DFT results

LAK + Landauer transport predicts that the Σ11 (77-1)/(-5-57)[1-10] asymmetric tilt grain boundary in fcc Ir (remark: the same calculation in r2SCAN missed its lab check) has a resistance–area product (RA) of 0.584 fΩ m², an average electron reflection coefficient, incident from the (77-1) grain of 54.0 %, an average electron reflection coefficient, incident from the (-5-57) grain of 52.0 % and a Landauer–Büttiker conductance per unit area of 0.9069 ×10¹⁵ S/m².
RPBE ΔSCF on r²SCAN+rVV10 geometries predicts that a surface Ti atom (bonded to 8 Si, and to N of the adsorbate; 0.2 Å above the adsorbate-free surface's top heavy atom; one of 3 alike) beside reacted Ta(NMe2)5 (split into C8H24N4Ta (on Si and Ti) and C2H6N (on Ti)) on pristine (001) facet of C54-type TiSi2 (surface coverage 0.64 nm⁻²) (remark: its lab check passed, but had no case like this; the thin slab distorts; the surface is metastable, as it has a lower form; other products may be lower) has a Ti 2p3/2 chemical shift referenced to the substrate's own Ti 2p3/2 line of 0.83 eV.
HSE06 (partly with r²SCAN force constants) + T-matrix and Boltzmann transport gives vanadium substituting for silicon in beta-silicon nitride (orientation-averaged, defect charge -1, spin moment 2 μB, concentration 1·10²⁰ cm⁻³, neglecting scattering by free electrons and holes) (remark: the same calculation in r2SCAN missed its lab check on dopants that give free carriers; the defect's scattering is probably a little low; leaves out scattering by the defect's spin or reorientation; this method makes the pure crystal's conductivity far too high) an increase in thermal resistivity at 300 K of 6.9 m K/kW.
ωB97M-V/SMD//B3LYP-D4 predicts that the aqueous cleavage of the Si-H bond of Si(OSiH3)3-H (a cluster model of silicon's native oxide) by water (helped by HF) (microsolvated by 3 extra waters, 1 mol/L etchant, associative route) (remark: this method missed its lab check) has an activation free energy at 25 °C (largest rise from the reactants or any earlier minimum) of 114.8 kJ/mol, a common logarithm of the transition-state theory (TST) rate per bond per second in 1 molar etchant at 25 °C of -7.3 and a common logarithm of the per-bond second-order rate constant k2 in L mol⁻¹ s⁻¹ (Eyring theory, 25 °C, infinite dilution) of -7.3.
ωB97X-D3(BJ) gives the gas-phase oxidative addition CoCp(CO) + SiH2Cl2 → CoH(SiHCl2)Cp(CO) a Hirshfeld partial charge on the Co atom of the first reactant of 0.15 e, an internuclear distance of the reacting Si–H bond in the second reactant of 1.47 angstrom, a Mayer bond order of the reacting Si-H bond in the second reactant of 0.94 and a Hirshfeld charge on Si in the second reactant of 0.35 e.
ωB97M-V//ωB97X-D3(BJ) gives gas-phase BOCl2 fragmenting into BOCl and atomic chlorine (remark: not checked against measurements) a BDE at 0 K of 1.11 eV.
r²SCAN on HSE06 geometries predicts that the complex formed by interstitial hydrogen and an oxygen vacancy defect in baddeleyite (zirconia) (charge -2, spin 1/2, on the O site with 4 Zr at a mean 2.21 Å, about C1 symmetry, nucleus: Zr with 6 O at 2.08 to 2.27 Å, 3.44 Å from the atom with the most spin) has an atomic spin population (Voronoi partitioning) of 0.126 electrons.
HSE06 on r²SCAN geometries predicts that an O atom (bonded to 1 Ga and 3 Zn; 3.10 Å from the defect) at an O vacancy (charge 0; the missing O was bonded to 2 In, 1 Ga and 1 Zn; nearest metals Ga at 1.4 Å, In at 2.0 Å, Zn at 2.5 Å, In at 2.7 Å and Zn at 3.2 Å) in glassy InGaZnO4 (remark: such values missed their lab check; a learned potential made the glass) has a C_Q (e²qQ/h) of ¹⁷O of -4.14 MHz.
ωB97M-V without VV10//ωB97X-D3(BJ) predicts that gaseous Sc(NH2)2 (name: diamidoscandium) has a dipole moment μ of 0.12 D.
r²SCAN+rVV10//rev-vdW-DF2 gives the reaction Al(Me-amd)* → Al* + Me-amd* on Al-terminated θ-CuAl2(001) precovered with 10.9 Al per nm² (1.46 nm² cell, Me-amd: N,N'-dimethylacetamidinate) (remark: this method puts whole depositions too far uphill; the surface itself rearranges; an adsorbed state may be short-lived) a reaction energy for separately adsorbed reactants and products of -0.03 eV.
B3LYP-D4/C-PCM predicts that Si(OH)3-Cl in aqueous solution (prior to attack on the bond marked by the dash) has a Si–Cl(leaving group) distance of 2.074 angstrom.
r²SCAN+rVV10 on rescaled rev-vdW-DF2 geometries predicts that Pt-doped stepped Ru(10-15) (one dopant atom on the Ru site 0.8 Å below the surface) (remark: the same calculation in rev-vdW-DF2 missed its lab check on pure metals) has a substitution energy E_sub (Pt on the Ru site, elemental solid reference states) of -0.55 eV and an energy of the impurity at this site relative to the same kind of site 3.9 Å deep (negative means more stable here) of -0.51 eV.
HSE06-D3(BJ)//r²SCAN+rVV10 predicts that the reaction O-H* + HfCl4 → O-HfCl3* + HCl on dried amorphous SiO2, with strained, exposed Si and 1.4 free OH per nm² (1.45 nm² cell) (remark: r2SCAN+rVV10 missed its lab check on barriers; a lower path may exist; one patch of a glass that a learned potential made; the slab has a lower form) has a transition-state energy relative to the adsorbed state of 0.94 eV and a transition-state energy relative to the separated reactants of -0.42 eV.
r2SCAN gives rock-salt GaN doped with 25 at.% Lu (cation basis) (zero stress, one Ga36Lu12N48 special quasirandom structure (SQS)) (remark: the same calculation in r2SCAN+rVV10 missed its lab check) a relative energy with respect to the wurtzite phase of 576.8 meV per formula unit.
PBEsol on HSE06 geometries predicts that interstitial germanium in silicon (charge +1, spin 1/2, about C3v symmetry, nucleus: Si with 4 Si at 2.36 Å, 6.75 Å from the atom with the most spin) (remark: this charge is never the stable one; probably depends on the cell's size; the isotropic part lacks core polarization) has a ²⁹Si a_iso of -15.7 MHz and an A_dip(²⁹Si) (A∥ = A_iso + 2A_dip) of -0.34 MHz.
ωB97X-D3(BJ) gives the protonolysis reaction WOCl4(g) + H2O2(g) → WO(OOH)Cl3(g) + HCl(g) an internuclear separation of the reacting W–Cl bond in the first reactant of 2.28 angstrom, a Mayer bond order (MBO) of the reactive W–Cl bond in the first reactant of 1.10, a Hirshfeld partial charge on the W atom of the first reactant of 0.69 e, an internuclear distance of the reacting H–O bond in the second reactant of 0.97 angstrom and a Mayer bond order of the reacting H-O bond in the second reactant of 0.98.